Simulation summary

formula & space group & functional & C33 [GPa] & C44 [GPa] & ν_H & aggregate compressional wave velocity V_P [km s⁻¹] & transverse wave speed c_T in a polycrystalline solid [km s⁻¹] & Debye temperature from elastic constants [K] \\
\hline
SrMgPtGe₂ & I4̄m2 & DFT (PBEsol) & 152.2 & 53.37 & 0.256 & 4.337 & 2.483 & 302.1 \\